First-principles data

Formula & Symmetry & Method & Calculated min. direct gap [eV] \\
\hline
FeSr₃N₃ & Cmcm, #63 & DFT (r2SCAN) & 0.39 \\
TcCl₄ & Pbca, #61 & hybrid DFT (HSE06) & 2.70 \\